Calculated properties

| Crystal | Space group | System | Theory | Energy relative to the unstrained cell [meV/atom] | Mean in-plane stress, positive in tension [GPa] |
|---|---|---|---|---|---|
| wurtzite GaP | #186 | +1.5% biaxial strain in the (11-20) plane, other dimensions held | GFN1-xTB (tight binding) | 5.128 | 2.342 |
| B4 MgSe | - | -4.5% biaxial strain in the (10-10) plane | PBEsol+D3(BJ)+SOC | 17.97 | -2.412 |